Calculated properties

Formula & Symmetry & System & Method & Remark & Result & experiment \\
\hline
monoclinic SnPtS3Se & Cm & Sb_Se (next to 3 Sn), 1 in 6 & rVV10 & - & energy of substitution 1.5 eV & - \\
CeRu2Ge2 & I4/mmm & neutral Ce vacancy, 25-atom cell & PBEsol & - & mean outward relaxation of the nearest neighbours around the defect 0.008 Å; largest displacement of a host atom 0.058 Å & - \\
orthorhombic YCoSn & Pnma & Pt_Co, 1 in 8 & optPBE-vdW & doubtful: it includes the strain energy of another functional's geometry & energy of substitution -1.5 eV & - \\
tetragonal InGaAl2Sb4 & I-4 & Pb_In, 1 in 5 & r2SCAN+rVV10 & - & calculated largest energy gap near the Fermi level 0.642 eV; calculated HOMO-LUMO gap 0.000 eV & - \\
Ba2In2O5 & C2/m & (001) surface, 11.9 Å film & optB86b-vdW & doubtful: it includes the strain energy of another functional's geometry & surface energy γ 1.2 J m-2 & - \\
triclinic Pd4Ge4Se3S & P1 & - & r²SCAN & - & calculated density 7.416 g/cm³; ⟨dNN⟩ 2.436 Å; lattice constant a 5.997 Å; b 6.028 Å; lattice parameter c 6.103 Å; average nearest-neighbor distance around S (CN = 4) 2.493 Å & - \\
trigonal W2RuNi2Si4 & P3m1 & (11-20) surface plane, 3.9 Å film & r2SCAN+rVV10 & - & surface energy γ 2.1 J m-2 & - \\
hexagonal MnFe3 & P63/mmc & - & HSE06 & - & magnetic moment per atom 3.3 μB/atom & - \\
monoclinic Al5P3As2 & C2 & (100) surface plane, 13.2 Å film & HISS & - & calculated Eg^dir 1.501 eV & - \\
tetragonal CaCo2B2N & I4/mmm & - & PBEsol+SOC & - & near-Fermi-level density of states (DOS, window half-width ≈ 0.2 eV) 0.664 states/eV per atom; largest single-site spin moment (m_max) 0.235 Bohr magnetons; largest magnitude of the atomic orbital moment μL 0.017 Bohr magnetons & - \\
layered LiMoO2 & R-3m & (10-10) surface, 4.0 Å film & PBEsol & - & work function φ 4.0 eV & - \\
hexagonal Nb2WCN2 & P-6m2 & P_N, 1 in 8 & PET-MAD-S 1.6 (machine-learned potential) & - & energy of substitution 2.1 eV & - \\
chalcopyrite silver aluminium diselenide & - & O_Se, 1 in 16 & WC & - & calculated largest energy gap near the Fermi level 1.223 eV; calculated HOMO-LUMO gap 1.223 eV & undoped AgAlSe2 (chalcopyrite, I-42d): band gap 2.55 eV \\
hexagonal Hf6AgSb2 & P-62m & - & PBEsol & - & calculated energy gap 0.0 eV & - \\
orthorhombic ZnAlNO & Pca21 & As_N, 1 in 8 & HSE06 & - & lattice constant a 5.583 Å; b 6.384 Å; lattice parameter c 5.218 Å; average distance from the impurity site to the 4 nearest atoms 2.294 Å; change in cell volume per atom 5.211 % & - \\
monoclinic Sn3Ge7Si2 & C2 & neutral Va_Sn (next to 2 Ge and 2 Sn), 36-atom cell, from the pure elements & PBEsol & - & formation energy 1.2 eV & - \\